First-principles data

Calculations on nickel substituting for tin in inverse spinel SnZn2O4 (P4122, #91) with DFT-r2SCAN yield a number of singly occupied orbitals in the 0 charge state of 0.0, a number of singly occupied orbitals in the -1 charge state of 1, a number of singly occupied orbitals in the -2 charge state of 2, a local magnetic moment on the Ni atom in charge state -1, within its PAW sphere of 0.91 μB and a local magnetic moment on the Ni atom in charge state -2, within its PAW sphere of 1.66 μB. With DD-PBE0 on HSE06 geometries, we obtain for scandium substituting for magnesium next to scandium substituting for magnesium in periclase (MgO) (charge 0, spin 1, about D2h symmetry, nucleus: O with 5 Mg at 2.07 to 2.12 Å and 1 Sc at 2.25 Å, 2.25 Å from the atom with the most spin, mean of 4 alike) an isotropic ¹⁷O HFCC of 0.19 MHz, a ¹⁷O anisotropic HFCC A_aniso (A∥ = A_iso + 2A_aniso) of -0.53 MHz and a site spin magnetisation (Voronoi-cell integration) of 0.018 electrons. With transition-state theory on PBEsol, we obtain for a single sodium atom on the (110) face of rhodium (remark: the same calculation in r2SCAN+rVV10 missed its lab check on barriers; only a scale, as the barrier is under 3 kT) a hopping rate per path in the easiest direction at 250 °C of 1.8e+11 s⁻¹ and a hopping rate per path in the easiest direction at 400 °C of 3e+11 s⁻¹. Calculations on OH(ads) → H(ads) + O(ads) on Mo3Si(110) (Si termination) with 11.8 O nm⁻² preadsorbed (1.35 nm² cell) with harmonic transition-state theory on optB88-vdW//rev-vdW-DF2 (remark: the same calculation in rev-vdW-DF2 missed its lab check on clean surfaces' barriers; the surface itself rearranges; the layer has a lower arrangement that the search missed; the layer rearranges into a higher form than its reference, and a lower one may exist) yield a decadic logarithm of the forward rate coefficient in s⁻¹ at 200 °C of -2.0, a decadic logarithm of the forward rate coefficient in s⁻¹ at 300 °C of 0.5 and a decadic logarithm of the forward rate coefficient in s⁻¹ at 400 °C of 2.3.